In diffusion in the Ru bulk
functional: DFT-r2SCAN
remark: this method missed its lab check
migration energy of the In–vacancy pair on Ru sites: 2.47 eV